Computed values

Compound  Symmetry  Case  Theory  Interatomic distance of the W-W neighbours stretched most by the load at 17.5% strain in shear [Å]  Interatomic distance of the W-W neighbours stretched most by the load at 21% strain in shear [Å]  Interatomic distance of the W-W neighbours stretched most by the load at 24.5% strain in shear [Å]  Interatomic distance of the W-W neighbours stretched most by the load at 28% strain in shear [Å]  Interatomic distance of the W-W neighbours stretched most by the load at 31.5% strain in shear [Å]  Interatomic distance of the W-W neighbours stretched most by the load at 35% strain in shear [Å]
tungsten  Im-3m  under (110)[001] shear, all other stress components relaxed  r²SCAN  3.040  3.108  3.176  3.245  3.313  3.382